Relaxed structures from a DFT study of interstitial Ni at the P core of the 90° Shockley partial in GaP (F-43m)

They can include metastable forms and reference structures, such as a clean host or a free molecule. Learned potentials proposed many of the starting structures, and made any amorphous part.

The defect in the dipole's cell (Ga288NiP288, charge -1, net moment 1 μB), relaxed in r2SCAN:
577
Lattice="18.8726 -18.9398 0.0166 21.1277 18.9398 -0.0294 0 0 15.4207" pbc="T T T"
P 19.648 -16.176 0.018
Ga 21.851 -15.381 0.018
P 15.086 -13.001 0.015
P 21.75 -13.019 0.011
Ga 17.314 -12.215 0.016
P 10.563 -9.858 0.023
P 17.279 -9.849 0.011
Ga 19.508 -9.067 0.008
P 19.539 -6.703 0.006
Ga 28.335 -6.002 0.014
Ga 8.264 -5.877 0.019
Ga 15.097 -5.896 0.002
Ga 21.766 -5.915 0.001
P 28.378 -3.666 0.002
P 34.794 -3.586 0.027
P 8.175 -3.517 0.017
P 21.885 -3.549 -0.003
Ga 3.657 -2.755 0.019
Ga 17.489 -2.751 0
P 17.826 -0.401 -0.001
Ga 1.065 0.399 0.025
P 34.11 2.74 -0.009
P 20.338 2.764 -0.005
P 13.816 2.892 -0.007
Ga 29.457 3.463 0.044
Ga 16.006 3.617 0
Ga 22.583 3.559 -0.009
Ga 36.326 3.574 -0.01
P 22.687 5.921 -0.004
P 29.444 5.859 0.016
P 16.075 5.96 0.005
Ga 18.279 6.734 -0.003
Ga 24.931 6.695 0
Ga 31.691 6.685 0.004
P 11.668 9.058 -0.013
P 18.293 9.087 0.002
P 24.959 9.064 -0.001
Ga 13.871 9.841 0.025
Ga 20.504 9.875 -0.005
Ga 27.196 9.859 0.009
P 20.462 12.234 -0.005
P 27.166 12.23 -0.004
Ga 16.024 13 0.007
Ga 22.678 13.022 -0.009
P 22.568 15.381 -0.014
Ga 18.103 16.172 -0.007
Ga 30.57 -2.867 0.12
P 3.31 -0.401 0.074
Ga 7.597 0.391 0.052
P 13.834 12.19 0.063
Ga 13.386 0.594 0.233
P 30.472 -0.575 0.291
Ga 11.164 0.589 1.296
Ni 31.647 0.704 1.605
P 11.769 -3.427 1.791
P 10.557 2.834 1.827
P 16.332 -16.164 1.947
Ga 18.546 -15.371 1.948
P 18.434 -13.01 1.942
P 25.047 -12.981 1.915
Ga 13.93 -12.241 1.946
Ga 20.65 -12.227 1.938
P 13.916 -9.856 1.937
P 20.609 -9.866 1.934
P 27.222 -9.857 1.914
Ga 16.158 -9.061 1.941
Ga 22.821 -9.078 1.932
Ga 29.443 -9.126 1.927
P 29.43 -6.792 1.93
P 16.192 -6.689 1.942
P 22.837 -6.722 1.93
P 9.449 -6.633 1.941
Ga 25.051 -5.957 1.925
Ga 18.437 -5.909 1.935
Ga 11.708 -5.814 1.876
P 25.123 -3.6 1.922
P 18.561 -3.545 1.938
Ga 27.334 -2.87 1.923
Ga 14.118 -2.694 1.904
Ga 20.807 -2.747 1.922
P 27.511 -0.501 1.919
P 21.129 -0.394 1.905
P 33.47 -0.426 1.904
Ga 16.827 0.402 1.95
Ga 23.395 0.4 1.851
Ga 37.775 0.414 1.913
P 4.079 2.763 1.928
P 17.043 2.766 1.925
P 23.705 2.752 1.907
Ga 32.918 3.43 1.946
Ga 25.996 3.5 1.909
Ga 6.248 3.611 1.893
Ga 19.257 3.563 1.924
Ga 12.719 3.677 1.898
P 32.821 5.844 1.923
P 19.361 5.925 1.924
P 26.064 5.88 1.919
P 12.767 6.004 1.923
Ga 8.374 6.744 1.875
Ga 14.979 6.732 1.93
Ga 21.583 6.719 1.923
P 14.982 9.075 1.943
P 21.614 9.082 1.924
P 28.339 9.054 1.934
Ga 17.183 9.866 1.929
Ga 23.841 9.872 1.923
P 17.14 12.22 1.929
P 23.811 12.238 1.921
Ga 19.34 13.016 1.922
Ga 26.041 13.043 1.925
P 19.229 15.372 1.914
Ga 21.424 16.172 1.911
P 21.127 18.534 1.914
Ga 9.442 -9.031 1.953
Ga 31.609 -5.963 2.019
P 4.826 -3.531 1.954
Ga 33.713 -2.762 1.958
Ga 7.058 -2.684 1.984
P 14.633 -0.379 1.976
Ga 4.457 0.407 1.986
P 30.572 2.631 1.993
Ga 28.323 6.657 1.951
P 31.55 -3.61 2.106
P 6.742 -0.328 2.104
Ga 29.638 0.184 2.481
P 11.316 -0.348 3.522
Ga 26.115 -9.117 3.846
P 12.81 -6.632 3.836
P 28.302 -3.774 3.85
Ga 24.088 -2.78 3.85
Ga 10.753 -2.641 3.77
P 24.31 -0.419 3.847
Ga 26.499 0.371 3.809
Ga 34.514 0.413 3.793
P 13.746 2.769 3.813
P 20.348 2.765 3.847
P 7.288 2.889 3.841
Ga 15.952 3.553 3.847
Ga 22.593 3.557 3.837
Ga 9.484 3.66 3.772
P 22.698 5.924 3.843
P 9.472 5.999 3.796
Ga 24.942 6.707 3.84
Ga 11.676 6.752 3.848
P 24.979 9.084 3.845
P 20.454 12.222 3.848
P 27.22 12.286 3.847
Ga 22.668 13.013 3.846
P 22.553 15.372 3.841
Ga 18.133 16.179 3.847
P 19.657 -16.174 3.876
Ga 21.861 -15.379 3.875
P 15.091 -13.004 3.871
P 21.75 -13.022 3.866
Ga 17.318 -12.217 3.869
Ga 23.953 -12.232 3.857
P 10.56 -9.873 3.873
P 17.282 -9.855 3.865
P 23.907 -9.88 3.857
Ga 19.509 -9.073 3.862
Ga 12.793 -9.026 3.856
P 26.107 -6.779 3.853
P 19.537 -6.711 3.86
Ga 28.327 -6.092 3.856
Ga 15.075 -5.87 3.868
Ga 21.759 -5.92 3.857
Ga 8.336 -5.773 3.874
P 21.866 -3.561 3.853
P 34.833 -3.586 3.862
P 15.171 -3.5 3.875
P 8.357 -3.359 3.878
Ga 3.635 -2.765 3.87
Ga 17.46 -2.735 3.863
P 3.312 -0.405 3.87
P 17.815 -0.387 3.912
P 36.749 -0.398 3.857
Ga 1.085 0.404 3.855
Ga 13.526 0.39 3.886
Ga 20.066 0.408 3.861
P 27.084 2.686 3.867
P 34.117 2.756 3.877
Ga 29.451 3.396 3.944
Ga 36.336 3.575 3.851
P 29.442 5.812 3.891
P 16.046 5.915 3.854
Ga 18.257 6.706 3.85
Ga 31.688 6.665 3.85
P 11.668 9.087 3.852
P 18.282 9.065 3.851
Ga 13.881 9.838 3.87
Ga 20.494 9.862 3.851
Ga 27.221 9.895 3.852
P 13.857 12.179 3.895
Ga 16.042 13 3.859
Ga 30.42 -2.92 4.078
Ga 7.734 0.582 4.103
P 29.796 -0.647 4.742
Ga 9.952 0.579 5.166
P 27.72 -0.635 5.558
P 33.467 -0.442 5.701
P 10.527 2.825 5.682
Ga 12.728 3.581 5.748
Ga 8.377 6.734 5.739
P 16.333 -16.168 5.813
Ga 18.549 -15.373 5.809
P 18.432 -13.012 5.8
P 25.045 -12.981 5.798
Ga 13.955 -12.209 5.795
Ga 20.649 -12.23 5.796
P 20.606 -9.869 5.792
P 27.223 -9.861 5.775
P 13.926 -9.836 5.783
Ga 16.167 -9.057 5.79
Ga 22.818 -9.082 5.783
Ga 29.437 -9.115 5.798
Ga 9.441 -9.035 5.798
P 29.431 -6.779 5.803
P 16.2 -6.692 5.784
P 22.833 -6.728 5.785
P 9.447 -6.638 5.799
Ga 25.048 -5.976 5.782
Ga 31.637 -6.031 5.849
Ga 18.442 -5.912 5.786
Ga 11.703 -5.817 5.782
P 4.802 -3.557 5.79
P 18.563 -3.552 5.782
P 25.101 -3.626 5.784
P 11.755 -3.426 5.78
Ga 27.307 -2.944 5.769
Ga 20.804 -2.753 5.783
Ga 33.742 -2.807 5.784
Ga 7.02 -2.699 5.787
Ga 14.075 -2.673 5.824
P 21.109 -0.399 5.794
Ga 4.301 0.397 5.83
Ga 16.673 0.41 5.833
Ga 23.324 0.421 5.783
Ga 37.82 0.414 5.77
P 4.072 2.766 5.791
P 17.023 2.763 5.78
P 23.678 2.768 5.775
Ga 25.952 3.546 5.763
Ga 6.25 3.611 5.791
Ga 19.25 3.553 5.772
Ga 32.957 3.55 5.807
P 12.756 5.937 5.76
P 19.356 5.918 5.777
P 26.048 5.912 5.775
P 32.851 5.916 5.785
Ga 14.963 6.709 5.781
Ga 21.581 6.709 5.771
Ga 28.309 6.677 5.792
P 14.976 9.06 5.793
P 21.61 9.073 5.775
P 28.334 9.066 5.782
Ga 17.183 9.846 5.779
Ga 23.838 9.859 5.773
P 17.149 12.199 5.776
P 23.803 12.224 5.771
Ga 19.346 13.01 5.779
Ga 26.03 13.025 5.769
P 19.241 15.369 5.774
Ga 21.437 16.175 5.775
P 21.183 18.543 5.778
P 31.61 -3.691 5.916
P 6.488 -0.383 5.861
P 14.38 -0.321 5.943
P 30.718 2.696 5.903
Ga 31.315 0.406 6.205
P 9.799 -0.372 7.373
Ga 10.4 -2.665 7.619
P 24.493 -0.408 7.633
Ga 26.787 0.383 7.577
Ga 34.535 0.363 7.609
Ga 9.499 3.628 7.625
P 19.66 -16.174 7.738
Ga 21.86 -15.376 7.733
P 15.078 -13.009 7.728
P 21.757 -13.013 7.724
Ga 17.31 -12.219 7.727
Ga 23.952 -12.189 7.714
P 10.558 -9.857 7.732
P 17.276 -9.853 7.722
P 23.922 -9.84 7.712
Ga 19.506 -9.07 7.719
Ga 26.139 -9.074 7.702
Ga 12.8 -9.048 7.713
P 12.836 -6.67 7.691
P 19.536 -6.705 7.718
P 26.156 -6.721 7.709
Ga 28.375 -5.969 7.725
Ga 8.264 -5.877 7.727
Ga 15.094 -5.897 7.714
Ga 21.763 -5.916 7.714
P 21.875 -3.551 7.712
P 28.436 -3.604 7.718
P 34.831 -3.634 7.706
P 8.175 -3.516 7.727
P 15.217 -3.537 7.709
Ga 3.662 -2.757 7.734
Ga 17.483 -2.751 7.714
Ga 24.103 -2.759 7.703
P 17.814 -0.401 7.716
P 36.753 -0.415 7.688
Ga 20.039 0.412 7.704
P 27.107 2.727 7.664
P 34.094 2.715 7.727
P 7.34 2.775 7.697
P 20.332 2.767 7.706
P 13.816 2.891 7.702
Ga 16.006 3.617 7.708
Ga 22.576 3.566 7.701
Ga 36.319 3.566 7.713
P 22.684 5.926 7.706
P 29.434 5.861 7.726
P 9.467 5.969 7.66
P 16.074 5.96 7.71
Ga 11.677 6.714 7.686
Ga 18.279 6.732 7.706
Ga 24.927 6.701 7.706
Ga 31.681 6.689 7.709
P 11.671 9.051 7.695
P 18.294 9.086 7.711
P 24.957 9.068 7.706
Ga 13.878 9.819 7.727
Ga 20.506 9.871 7.706
Ga 27.195 9.859 7.71
P 20.465 12.229 7.707
P 27.165 12.23 7.702
Ga 16.047 12.959 7.704
Ga 22.681 13.018 7.704
P 22.573 15.377 7.703
Ga 18.126 16.156 7.701
P 3.328 -0.401 7.799
Ga 1.092 0.402 7.761
Ga 7.598 0.391 7.763
Ga 29.422 3.469 7.765
P 13.851 12.164 7.763
Ga 30.661 -2.891 7.9
Ga 13.386 0.593 7.943
P 31.271 -0.601 8.431
Ga 11.164 0.587 9.006
P 33.314 -0.59 9.391
P 11.768 -3.425 9.502
P 27.662 -0.465 9.541
P 10.558 2.832 9.537
P 25.047 -12.982 9.627
Ga 20.651 -12.224 9.649
P 13.908 -9.864 9.647
P 20.613 -9.863 9.644
P 27.219 -9.863 9.625
Ga 22.826 -9.07 9.642
Ga 29.44 -9.144 9.635
P 29.429 -6.812 9.64
P 22.85 -6.712 9.638
Ga 18.434 -5.912 9.647
Ga 25.067 -5.94 9.633
Ga 11.707 -5.811 9.587
P 25.153 -3.578 9.625
Ga 33.748 -2.912 9.648
Ga 27.369 -2.827 9.632
Ga 14.117 -2.692 9.617
Ga 20.802 -2.746 9.636
P 21.124 -0.391 9.621
Ga 23.386 0.407 9.574
Ga 37.76 0.41 9.631
P 4.085 2.762 9.641
P 17.041 2.77 9.637
P 23.695 2.76 9.618
Ga 32.842 3.43 9.641
Ga 25.98 3.519 9.621
Ga 6.251 3.611 9.605
Ga 19.256 3.567 9.639
Ga 12.72 3.673 9.608
P 32.795 5.838 9.631
P 19.359 5.928 9.637
P 26.057 5.895 9.628
P 12.768 6 9.633
Ga 8.373 6.739 9.585
Ga 14.982 6.723 9.639
Ga 21.582 6.72 9.636
P 21.613 9.082 9.637
P 28.335 9.069 9.64
Ga 17.186 9.857 9.642
Ga 23.841 9.871 9.636
P 17.143 12.211 9.646
P 23.812 12.236 9.635
Ga 19.343 13.007 9.636
Ga 26.042 13.041 9.636
P 19.231 15.365 9.631
Ga 21.426 16.169 9.626
P 21.116 18.531 9.633
P 16.336 -16.168 9.66
Ga 18.551 -15.369 9.661
P 18.434 -13.01 9.652
Ga 13.915 -12.252 9.655
Ga 16.153 -9.067 9.651
Ga 9.44 -9.024 9.661
P 16.189 -6.693 9.653
P 9.448 -6.628 9.65
Ga 31.626 -6.06 9.733
P 4.829 -3.533 9.667
P 18.557 -3.546 9.65
Ga 7.06 -2.686 9.696
P 14.63 -0.378 9.69
Ga 4.469 0.406 9.706
Ga 16.823 0.405 9.667
P 30.484 2.655 9.74
Ga 28.312 6.678 9.657
P 14.985 9.064 9.652
P 31.586 -3.727 9.844
P 6.751 -0.33 9.818
Ga 29.821 0.363 9.999
P 11.315 -0.347 11.233
Ga 26.598 0.37 11.45
P 12.811 -6.628 11.546
P 28.319 -3.776 11.543
Ga 24.105 -2.767 11.549
Ga 10.754 -2.64 11.482
P 24.382 -0.409 11.529
P 36.605 -0.41 11.499
Ga 34.304 0.381 11.493
P 34.06 2.738 11.55
P 13.746 2.77 11.525
Ga 36.306 3.553 11.544
Ga 9.485 3.656 11.483
P 9.471 5.994 11.506
P 19.661 -16.175 11.584
Ga 21.864 -15.378 11.585
P 15.073 -13.021 11.577
P 21.75 -13.021 11.576
Ga 17.306 -12.228 11.577
Ga 23.953 -12.231 11.568
P 10.56 -9.861 11.582
P 17.277 -9.862 11.573
P 23.907 -9.878 11.566
Ga 19.506 -9.075 11.57
Ga 26.115 -9.115 11.556
Ga 12.793 -9.021 11.567
P 26.109 -6.776 11.56
P 19.54 -6.712 11.568
Ga 28.33 -6.094 11.564
Ga 15.076 -5.869 11.578
Ga 21.764 -5.916 11.563
Ga 8.337 -5.772 11.586
P 21.88 -3.555 11.557
P 34.824 -3.602 11.604
P 15.172 -3.498 11.586
P 8.359 -3.359 11.59
Ga 3.634 -2.767 11.583
Ga 17.461 -2.733 11.576
P 3.308 -0.407 11.581
P 17.818 -0.385 11.626
Ga 1.08 0.402 11.566
Ga 13.524 0.392 11.599
Ga 20.071 0.409 11.579
P 27.078 2.708 11.568
P 20.349 2.766 11.561
P 7.29 2.887 11.553
Ga 15.952 3.554 11.56
Ga 22.594 3.558 11.553
P 16.045 5.916 11.569
P 22.698 5.925 11.558
P 29.426 5.871 11.606
Ga 11.675 6.745 11.558
Ga 18.256 6.708 11.566
Ga 24.942 6.709 11.558
Ga 31.682 6.682 11.564
P 11.666 9.078 11.563
P 18.28 9.068 11.57
P 24.979 9.085 11.559
Ga 13.886 9.807 11.587
Ga 20.493 9.861 11.565
Ga 27.22 9.899 11.565
P 13.864 12.138 11.622
P 20.452 12.222 11.565
P 27.22 12.288 11.559
Ga 16.039 12.98 11.58
Ga 22.668 13.011 11.56
P 22.552 15.37 11.555
Ga 18.115 16.173 11.552
Ga 29.404 3.485 11.655
Ga 30.442 -2.928 11.759
Ga 7.738 0.581 11.817
P 29.861 -0.617 12.2
Ga 9.953 0.58 12.88
P 27.818 -0.622 13.195
Ga 37.736 0.403 13.439
P 10.528 2.826 13.394
Ga 8.375 6.73 13.448
P 16.318 -16.172 13.501
Ga 18.539 -15.379 13.507
P 18.426 -13.017 13.507
P 25.043 -12.984 13.508
Ga 13.955 -12.207 13.505
Ga 20.644 -12.232 13.504
P 20.604 -9.869 13.5
P 27.218 -9.867 13.484
P 13.928 -9.834 13.491
Ga 16.169 -9.055 13.499
Ga 22.817 -9.08 13.492
Ga 29.432 -9.121 13.506
Ga 9.443 -9.031 13.513
P 29.418 -6.789 13.513
P 16.203 -6.69 13.492
P 22.835 -6.724 13.492
P 9.449 -6.635 13.511
Ga 25.051 -5.965 13.488
Ga 18.446 -5.91 13.494
Ga 11.705 -5.815 13.493
P 4.803 -3.558 13.501
P 25.119 -3.611 13.481
P 18.572 -3.55 13.489
P 11.756 -3.424 13.491
Ga 27.335 -2.93 13.461
Ga 20.817 -2.751 13.488
Ga 33.7 -2.799 13.516
Ga 7.02 -2.699 13.498
Ga 14.076 -2.672 13.535
P 21.145 -0.399 13.495
P 33.399 -0.437 13.466
Ga 4.301 0.396 13.538
Ga 16.674 0.411 13.545
Ga 23.378 0.411 13.478
P 4.072 2.764 13.501
P 17.023 2.764 13.493
P 23.687 2.764 13.487
Ga 25.961 3.538 13.481
Ga 6.25 3.609 13.501
Ga 12.728 3.583 13.46
Ga 19.251 3.553 13.485
Ga 32.934 3.555 13.507
P 12.756 5.938 13.474
P 19.357 5.919 13.49
P 26.052 5.908 13.491
P 32.851 5.922 13.489
Ga 14.963 6.708 13.499
Ga 21.582 6.709 13.485
Ga 28.306 6.697 13.52
P 14.975 9.058 13.519
P 21.611 9.073 13.489
P 28.332 9.08 13.499
Ga 17.178 9.854 13.499
Ga 23.84 9.858 13.487
P 17.138 12.21 13.507
P 23.804 12.223 13.484
Ga 19.337 13.018 13.491
Ga 26.03 13.023 13.482
P 19.224 15.379 13.486
Ga 21.423 16.178 13.481
P 21.127 18.542 13.458
Ga 31.624 -6.041 13.554
P 31.582 -3.712 13.614
P 6.487 -0.384 13.571
P 30.694 2.734 13.561
P 14.381 -0.32 13.655
Ga 31.211 0.426 13.78
P 9.799 -0.372 15.086
Ga 10.4 -2.666 15.33
P 24.54 -0.41 15.34
Ga 26.876 0.371 15.267
Ga 9.499 3.63 15.337
Ga 23.944 -12.199 15.423
P 23.91 -9.852 15.422
Ga 26.124 -9.092 15.411
Ga 12.804 -9.046 15.423
P 12.839 -6.669 15.401
P 26.125 -6.748 15.418
P 15.221 -3.535 15.417
Ga 24.115 -2.756 15.406
P 36.738 -0.404 15.391
Ga 20.056 0.408 15.403
Ga 34.505 0.376 15.391
P 27.139 2.72 15.377
P 7.34 2.776 15.408
P 9.467 5.971 15.371
Ga 11.677 6.72 15.398
